At the B2GP-PLYP-D3(BJ)//ωB97X-D3(BJ) level, the gas-phase dissociative ionization e⁻ + Hf(NEt2)2 → Hf(NEt2) + NEt2⁺ (rearranged) + 2 e⁻ (remark: not checked against measurements) shows a thermodynamic threshold energy at 0 K of 8.98 eV.